Computed values

## Zn$_2$Sn$_2$SbAs$_3$ (C2)
r²SCAN+rVV10 results
ΔE$_f$: -0.19 eV atom⁻¹

## Li$_6$MgI$_8$ (Fm$\bar{3}$m)
r²SCAN results
ΔE$_f$: -1.34 eV atom⁻¹

## Cu$_2$MnAl Heusler alloy (Fm$\bar{3}$m)
r²SCAN results
ΔE$_f$: -0.23 eV atom⁻¹

## Ti2CuIn (I4/mmm)
PBEsol results
ΔE$_f$: -0.15 eV atom⁻¹

## As$_2$Se$_3$ (R$\bar{3}$m)
vdW-DF-cx results
ΔE$_f$: -0.13 eV atom⁻¹
measured: As2Se3 (phase not stated): formation enthalpy = -24.5 kcal/mol (298 K)

## Na$_3$FeO$_3$ (Cc)
r²SCAN+U results
ΔE$_f$: -1.69 eV atom⁻¹

## Ni2HfSi (Fm-3m)
r²SCAN results
ΔE$_f$: -0.60 eV atom⁻¹

## YIr3 (R-3m)
r²SCAN results
ΔE$_f$: -0.64 eV atom⁻¹

## SrCuO2 (Cmcm)
r²SCAN+U results
ΔE$_f$: -1.99 eV atom⁻¹

## AgP2 (P21/c)
r²SCAN results
ΔE$_f$: -0.05 eV atom⁻¹
measured: formation enthalpy = -10.7 kcal/mol, or -0.155 eV/atom (298 K)

## KO2 (C2/c)
r²SCAN results
ΔE$_f$: -0.89 eV atom⁻¹
measured: KO2 (I4/mmm): formation enthalpy = -284.9 kJ/mol, or -0.9843 eV/atom (298.15 K)

## Mn23B6 (Fm-3m)
r²SCAN results
ΔE$_f$: -0.15 eV atom⁻¹